When a neutral vacant Pt site (site 1 of 3) in PdPt3Si4 (space group Pm) (32-atom cell) is calculated with DFT (r2SCAN), the density of states within about 0.4 eV of the Fermi energy is 0.226 states/eV per atom.
We ran DFT-PBEsol on Fe incorporated on the Ni sublattice in L10 NiCo (6.25% Fe) and found that its density of states within about 0.4 eV of the Fermi energy is 1.156 states/eV per atom, its spin polarization P close to the Fermi level is -67.47 %, its M_tot per cell is 39.08 μ_B and its largest on-site spin moment is 2.496 μ_B.